Li2V7O9 (space group P-1) was studied in r2SCAN meta-GGA (remark: the magnetic order is undecided), where its net magnetic moment equals 0.14 μB per atom.
MoSiSe3 (space group P-1) was studied in r2SCAN+rVV10, where its net magnetic moment equals 0.00 μB per atom.
Within DFT (PBE), BaPdZnAs2 (space group I4/mmm) is found to have a net magnetic moment of 0.00 μB per atom.
Within DFT (PBE), NaTl-type LiCd (space group Fd-3m) is found to have a net magnetic moment of 0.00 μB per atom.